Computed values

Si0.5Ge0.5(100)-(2×1), with one H on each dimer atom, surface Ge atom (bonded to H and 2 Ge, and to C of the adsorbate; 0.1 Å above the adsorbate-free surface's top heavy atom) beside reacted CF2 (inserted into a surface Ge-Si bond), coverage 0.82 per nm²
functional: r²SCAN+rVV10
remark: one random arrangement of the alloy; other products may be lower
bond length Ge-H: 1.54 Å
shortest bond length Ge-Ge: 2.42 Å
longest bond length Ge-Ge: 2.43 Å
bond length Ge-C (to the adsorbate): 2.03 Å